We ran rev-vdW-DF2 on CH3NCH2 on Si-terminated RhSi(011) in the MnP structure, indexed with b < a < c and found that its ΔZPE of adsorption is 0.07 eV, its net charge of the adsorbed species by Bader analysis is -0.11 e, its ΔΦ (after minus before adsorption) at one adsorbate per 1.58 nm² is -0.89 eV and its highest harmonic wavenumber of the adsorbate is 3118 1/cm.

We ran rev-vdW-DF2 on SiHI3/NbSi2(10-12) (Si-terminated) (remark: an adsorbate has partly split; some starts fell apart, so it may be short-lived) and found that its ΔZPE of adsorption is -0.02 eV, its net charge of the adsorbed species by Bader analysis is -0.70 e, its ΔΦ (after minus before adsorption) at one adsorbate per 1.53 nm² is -0.50 eV and its highest harmonic wavenumber of the adsorbate is 2057 1/cm.

We ran rev-vdW-DF2 on CH4/Al3Sc(111) with mixed Al/Sc termination and found that its ΔZPE of adsorption is 0.02 eV, its net charge of the adsorbed species by Bader analysis is -0.06 e, its ΔΦ (after minus before adsorption) at one adsorbate per 1.16 nm² is -0.21 eV and its highest harmonic wavenumber of the adsorbate is 3066 1/cm.

We ran rev-vdW-DF2 on SiBr4 adsorbed on Si-terminated tetragonal WSi2(112) and found that its ΔZPE of adsorption is 0.02 eV, its net charge of the adsorbed species by Bader analysis is -0.04 e, its ΔΦ (after minus before adsorption) at one adsorbate per 1.24 nm² is -0.13 eV and its highest harmonic wavenumber of the adsorbate is 472 1/cm.

When CH3CH2CH2CH3 adsorbed on Ru(0001) is calculated with rev-vdW-DF2, the ΔZPE of adsorption is -0.06 eV, the net charge of the adsorbed species by Bader analysis is -0.01 e, the ΔΦ (after minus before adsorption) at one adsorbate per 1.02 nm² is -0.71 eV and the highest harmonic wavenumber of the adsorbate is 3008 1/cm.

When SiH2F2 adsorbed on Si-terminated C49-TiSi2(021) (axes a < c < b) is calculated with rev-vdW-DF2 (remark: some starts fell apart, so it may be short-lived), the ΔZPE of adsorption is 0.01 eV, the net charge of the adsorbed species by Bader analysis is -0.18 e, the ΔΦ (after minus before adsorption) at one adsorbate per 1.36 nm² is 0.24 eV and the highest harmonic wavenumber of the adsorbate is 2215 1/cm.

When cyclo[CH(CH3)CH2CH2CH2CH2] adsorbed on Ir(211) is calculated with rev-vdW-DF2, the ΔZPE of adsorption is -0.09 eV, the net charge of the adsorbed species by Bader analysis is 0.11 e, the ΔΦ (after minus before adsorption) at one adsorbate per 1.09 nm² is -0.84 eV and the highest harmonic wavenumber of the adsorbate is 3002 1/cm.

When CH3CH2CH2CH3 adsorbed on Ru/Si-terminated CsCl-type RuSi(110) is calculated with rev-vdW-DF2, the ΔZPE of adsorption is -0.03 eV, the net charge of the adsorbed species by Bader analysis is 0.00 e, the ΔΦ (after minus before adsorption) at one adsorbate per 0.97 nm² is -0.57 eV and the highest harmonic wavenumber of the adsorbate is 3012 1/cm.

We ran rev-vdW-DF2 on the Si-terminated TiSi(210) slab with CH3Br adsorbed (bulk axes b < c < a) and found that its ΔZPE of adsorption is 0.02 eV, its net charge of the adsorbed species by Bader analysis is -0.04 e, its ΔΦ (after minus before adsorption) at one adsorbate per 0.97 nm² is -0.66 eV and its highest harmonic wavenumber of the adsorbate is 3102 1/cm.

We ran rev-vdW-DF2 on Zn(C2H5)F adsorbed on W(110) (remark: an adsorbate has partly split) and found that its ΔZPE of adsorption is -0.01 eV, its net charge of the adsorbed species by Bader analysis is -0.51 e, its ΔΦ (after minus before adsorption) at one adsorbate per 1.14 nm² is -0.04 eV and its highest harmonic wavenumber of the adsorbate is 2998 1/cm.

When CF2CCHCCF adsorbed on Al-terminated θ-CuAl2(001) is calculated with rev-vdW-DF2, the ΔZPE of adsorption is -0.01 eV, the net charge of the adsorbed species by Bader analysis is -3.21 e, the ΔΦ (after minus before adsorption) at one adsorbate per 1.46 nm² is 0.66 eV and the highest harmonic wavenumber of the adsorbate is 3002 1/cm.

When cyclo-C(CH3)CH2CH2CH2CH2CH adsorbed on Mo(110) is calculated with rev-vdW-DF2, the ΔZPE of adsorption is -0.11 eV, the net charge of the adsorbed species by Bader analysis is -0.70 e, the ΔΦ (after minus before adsorption) at one adsorbate per 1.12 nm² is -0.97 eV and the highest harmonic wavenumber of the adsorbate is 2990 1/cm.

We ran rev-vdW-DF2 on MoOBr adsorbed on Mo/N-terminated β-Mo2N(001) and found that its ΔZPE of adsorption is 0.05 eV, its net charge of the adsorbed species by Bader analysis is -0.72 e, its ΔΦ (after minus before adsorption) at one adsorbate per 1.08 nm² is 0.13 eV and its highest harmonic wavenumber of the adsorbate is 724 1/cm.

We ran rev-vdW-DF2 on CH3CH2OH adsorbed on Ni(111) and found that its ΔZPE of adsorption is 0.02 eV, its net charge of the adsorbed species by Bader analysis is 0.02 e, its ΔΦ (after minus before adsorption) at one adsorbate per 0.85 nm² is -1.00 eV and its highest harmonic wavenumber of the adsorbate is 3528 1/cm.

When Al(CH3)F2 adsorbed on the Al-terminated (110) surface of γ-TiAl is calculated with rev-vdW-DF2, the ΔZPE of adsorption is 0 eV, the net charge of the adsorbed species by Bader analysis is -1.01 e, the ΔΦ (after minus before adsorption) at one adsorbate per 1.37 nm² is 0.24 eV and the highest harmonic wavenumber of the adsorbate is 2998 1/cm.

When HMe-amd adsorbed on Al/Ni-terminated NiAl(110) (HMe-amd: N,N'-dimethylacetamidine) is calculated with rev-vdW-DF2, the ΔZPE of adsorption is 0.05 eV, the net charge of the adsorbed species by Bader analysis is -1.11 e, the ΔΦ (after minus before adsorption) at one adsorbate per 0.94 nm² is -1.18 eV and the highest harmonic wavenumber of the adsorbate is 3281 1/cm.